Calculated properties

compound & space group & case & functional & remark & result \\
\hline
monoclinic SnPb4S5 & C2/m, #12 & (010) face, t_film = 4.1 Å & DFT-r2SCAN & - & average nearest-neighbour interatomic distance 2.678 Å; height difference between the highest and lowest nuclei in the film 2.107 Å; minimum distance between any two atoms 2.603 Å \\
monoclinic SnVSe4 & P2/m, #10 & - & PBEsol+DMFT & - & largest lasting magnetic moment of any d shell in the paramagnetic regime 1.013 Bohr magnetons; largest instantaneous d-electron local moment 2.014 Bohr magnetons; quasiparticle mass renormalization 1.769 \\
rhombohedral VNa3O3S & R3c, #161 & Nb(V) center, 1 out of 4 & AM05 & - & calculated max. energy gap near EF 3.105 eV; calculated energy gap between occupied and unoccupied states 3.105 eV \\
Hf8In3GaC4 & Imm2 & - & DFT-r2SCAN & - & average distance between In and its 12 nearest neighbours 3.203 Å \\
rhombohedral LaK2RbBr6 & R3, #146 & Y(La) center, 1 out of 4 & SevenNet-l3i5+D3(BJ) (machine-learned potential) & - & substitution energy E_sub 0.34 eV \\
V5Cr & Cmmm & - & r2SCAN+rVV10 & - & near-Fermi-level density of states (DOS, window half-width ≈ 0.2 eV) 1.339 states/eV per atom \\
orthorhombic CuLaO3 & Ama2, #40 & - & MACE-MPA-0 (machine-learned potential) & without LO-TO splitting & highest optical phonon frequency at Γ 592 cm⁻¹ \\
orthorhombic ordered In0.75Ga0.25P0.5As0.5 & Fmm2, #42 & As(P)× center, vs. pure elements, 32 atoms/cell & DFT-PBEsol & - & formation energy 0.06 eV \\
tetragonal MnNb2Ta2 & I4/mmm, #139 & (101) face, t_film = 12.4 Å & DFT-HSE06 & doubtful: it includes the strain energy of another functional's geometry & E_surf 3.03 J/m2 \\
tetragonal Ti2GeO6 & P4_2/mnm, #136 & (001) face, t_film = 8.8 Å & LDA+U & doubtful: it includes the strain energy of another functional's geometry & E_surf 2.36 J/m2 \\
tetragonal GaPtZr4 & I422, #97 & (100) face, t_film = 6.7 Å & rev-vdW-DF2 & - & WF 3.56 eV \\
trigonal Fe2LaBa3O9 & P-3m1, #164 & - & DFT-r2SCAN & - & near-Fermi-level density of states (DOS, window half-width ≈ 0.4 eV) 0.147 states/eV per atom; spin polarization P close to the Fermi level 86.79 %; maximum local spin moment 2.989 Bohr magnetons \\
tetragonal Rh2V5Ta & P-4m2, #115 & Rh(V)× center (site 1 of 2), 32-site supercell & DFT-PBEsol & - & near-Fermi-level density of states (DOS, window half-width ≈ 0.4 eV) 1.004 states/eV per atom \\
tetragonal CoTa2 & I4/mcm, #140 & Cr(Co) center, 1 out of 8 & DFT-HSE06 & - & near-Fermi-level density of states (DOS, window half-width ≈ 0.4 eV) 0.654 states/eV per atom \\
tetragonal MnCu2SiS4 & I-42m, #121 & (100) face, t_film = 7.9 Å & HISS & - & net magnetic moment μ 0.62 Bohr magnetons per atom \\
V4GaGe & P4/mmm & - & PET-OMat-S (machine-learned potential) & - & cell volume per atom 13.9 Å³/atom \\
orthorhombic Mg3Sr4 & Cmmm, #65 & Li(Mg) center, 1 out of 12 & DFT-PBEsol & - & substitution energy E_sub 0.12 eV \\
Pb6STe5 & P-3m1 & - & DFT-HSE06 & - & calculated min. direct gap 1.051 eV \\
tetragonal CoMnBaP2 & I-4m2, #119 & - & PET-OMat-S (machine-learned potential) & - & bulk modulus 79 GPa \\
RhP3 & Im-3 & Fe substituting for Rh, 1 in 8 & DFT-r2SCAN & - & substitution energy E_sub 1.16 eV \\
tetragonal AlPtRuTi & P4mm, #99 & (110) face, t_film = 8.9 Å & DFT-PBEsol & - & WF 4.63 eV \\
triclinic In6P3As2Sb & P1, #1 & Sb(P)× center (site 3 of 3), 36-site supercell & DFT-HSE06 & - & calculated max. energy gap near EF 0.725 eV; calculated energy gap between occupied and unoccupied states 0.725 eV \\
tetragonal Ag5ScY4 & P4/mmm, #123 & - & r2SCAN+rVV10 & - & formation energy -0.33 eV/atom \\
monoclinic RuCs4O4 & C2/m, #12 & (010) face, t_film = 9.9 Å & DFT-PBEsol & - & E_surf 0.42 J/m2 \\